Simulation summary

Task: estimate the optB88-vdW//rev-vdW-DF2 result for CH3CHCH* → CH3CCH* + H* on Co/Si-terminated CoSi2(110) (remark: not checked against measurements).
Answer: reaction energy (each species adsorbed separately) 0.21 eV

Q: What does RPBE//rev-vdW-DF2 give for the reaction NO* → N* + O* on Mo/Si-terminated tetragonal MoSi2(110) (remark: not checked against measurements)?
A: The reaction energy (each species adsorbed separately) is -2.47 eV.